We ran HSE06 on C_i–N_i in 4H-CSi (4H polytype, charge 0, spin 1/2, about C1 symmetry, nucleus: Si with 4 C at 1.85 to 1.91 Å, 2.44 Å from the atom with the most spin, mean of 2 alike) (remark: this charge is never the stable one) and found that its Voronoi spin population of the atom is 0.032 electrons, its net s-electron spin within the atom's projector augmented-wave sphere is 0.005 electrons, its spin-up minus spin-down p occupation in the atom's PAW sphere is 0.007 electrons and its d-projected spin magnetization within the atom's PAW sphere is 0.009 electrons.
We ran DD-PBE0 on HSE06 geometries on the W_i defect in monoclinic HfO2 (P2_1/c) (charge -1, spin 1/2, about C1 symmetry, nucleus: Hf with 7 O at 2.07 to 2.24 Å, 2.88 Å from the atom with the most spin) and found that its Voronoi spin population of the atom is 0.019 electrons.
When the Tl_Si defect in Si (charge 0, spin 1/2, about C3v symmetry, nucleus: Si with 4 Si at 2.35 to 2.36 Å, 7.89 Å from the atom with the most spin, mean of 3 alike) is calculated with r²SCAN on HSE06 geometries (remark: probably depends on the cell's size), the Voronoi spin population of the atom is 0.010 electrons.
When Si_N–V_N in beta-N4Si3 (charge +1, spin 1/2, on the N site with 3 Si at a mean 1.73 Å and the N site with 3 Si at a mean 1.74 Å, about C1 symmetry, nucleus: Si with 1 N at 1.94 Å and 3 Si at 2.17 to 2.22 Å, part of the defect, 3.6 Å from the atom with the most spin) is calculated with DD-PBE0 on HSE06 geometries, the Voronoi spin population of the atom is 0.008 electrons.